When Ge2Pb3ZnO6 (P4mm) is calculated with r2SCAN+rVV10, the electron band mass is 0.47 m_e.

When Fr4K2ICl5 (P-3m1) (at 2 GPa) is calculated with SCAN+rVV10, the electron band mass is 0.41 m_e.

When Li2V2Se3S (P3m1) is calculated with PBEsol, the electron band mass is 0.98 m_e.

We ran LDA on Ga4AlAs5 (I-4) (+1.5% biaxial strain in the (001) plane, other dimensions held) and found that its electron band mass is 0.04 m_e.

We ran PBEsol on HgZn4S2Te3 (Cm) (-1.5% biaxial strain in the (001) plane) and found that its electron band mass is 0.08 m_e.

When Sr2SnPbO6 (C2/m) is calculated with r2SCAN-L, the electron band mass is 0.42 m_e.

When Cd6S5Se (R3m) is calculated with PBEsol, the electron band mass is 0.10 m_e.

We ran LDA on HgInTeI (P3m1) and found that its electron band mass is 0.11 m_e.

When 2H-ZnSe (+1.5% uniaxial strain along [11-20]) is calculated with r²SCAN, the electron band mass is 0.13 m_e. Experiment gives unstrained ZnSe (F-43m) an electron mass of 0.14 m_e (298 K).

We ran r²SCAN on Zn5S3Se2 (R3m) (-2.25% uniaxial strain along [0001]) and found that its electron band mass is 0.17 m_e.

We ran PBEsol on Li6PO5I (F-43m) (+2% biaxial strain in the (001) plane) and found that its electron band mass is 0.51 m_e.

When cadmoselite (CdSe) (+2.4% uniaxial strain along [1-100], other dimensions held) is calculated with HSE06, the electron band mass is 0.11 m_e. In experiments on unstrained CdSe (P63mc), the electron mass is 0.13 m_e (mean value).

When CH4As2O (P-421m) (at 3 GPa) is calculated with HSE06+D3(BJ) (remark: doubtful), the electron band mass is 0.67 m_e.

We ran PBEsol on Mg2TiO4 (Imma) and found that its electron band mass is 1.64 m_e.

We ran HSEsol on CTe2 (Pbcn) (remark: doubtful) and found that its electron band mass is 0.72 m_e.

We ran PBEsol on HgBe4S5 (I-4) and found that its electron band mass is 0.63 m_e.